Computed values

crystal  space group  case  theory  remark  result
bare (111)-oriented Ir  -  band of the in-plane vibration of H bonded to three Ir (the higher in wavenumber of 2 such; one mode per cell) at the reacting site after the step SiHMe3 → SiMe3* + H*, lateral cell size 1.0 nm²  r²SCAN+rVV10  not checked against measurements; the product may have lower forms  IR band intensity per simulation cell (electric field along the surface normal) 0.0 km/mol
amorphous indium gallium oxide with an atomic In:Ga ratio of 1:1  -  Ga atom (with a share of the trapped electrons; neighbours O at 1.85 and 1.88 Å; H at 1.60 Å; nearest metal In at 2.57 Å; 1.27 Å from the defect) at an O vacancy with one H 2.4 Å away (charge -1; as H on metal; the missing O was bonded to 1 In and 2 Ga; the metals nearest to the vacant site are Ga at 1.3 Å, In at 1.9 Å, Ga at 2.2 Å, Ga at 3.6 Å and In at 3.6 Å)  HSE06 on r²SCAN geometries  such values missed their lab check; a learned potential made the glass; metals trap two of the electrons, and in HSE06 such forms are almost never as stable as charge +1; the sign means little, as η is near 1  nuclear quadrupole coupling constant C_Q of ⁷¹Ga -15.6 MHz; η<sub>Q</sub> 0.91
elementary step AlHCl* + * → AlCl* + H* on NiAl(100) with Al termination  -  -  harmonic transition-state theory on optB88-vdW//rev-vdW-DF2  the same calculation in rev-vdW-DF2 missed its lab check on barriers  log10 k<sub>f</sub>(200 °C) in s⁻¹ 9.7; log10 k<sub>f</sub>(300 °C) in s⁻¹ 10.3; log10 k<sub>f</sub>(400 °C) in s⁻¹ 10.7; log₁₀(k_−1/s⁻¹), reverse step, per site with θ = 1 for each reacting adsorbate, T = 300 °C 7.2
intermetallic OsAl  No. 221  vacancy-assisted sodium migration, substituting for Al, as a complex with a vacant Al site  r²SCAN  not checked against measurements; a lower, disordered structure isn't counted; in the lowest pair an atom of Os has filled the Al vacancy and left its own site empty  solute–vacancy binding energy (positive = attractive) 0.74 eV